Task: estimate the r2SCAN meta-GGA result for an O atom (bonded to 1 In, 2 Ga and 1 Zn; 3.07 Å from the defect) at an O vacancy holding one H (charge +1; as H on metal; the missing O was bonded to 3 In and 1 Zn; nearest metals In at 2.1 Å, In at 2.1 Å, In at 2.5 Å, Zn at 2.7 Å and Ga at 3.1 Å) in amorphous InGaZnO4 (cooled at 3 K/ps) (remark: such values missed their lab check; a learned potential made the glass).
Answer: quadrupole coupling C_Q of ¹⁷O -2.48 MHz and field-gradient asymmetry η 0.83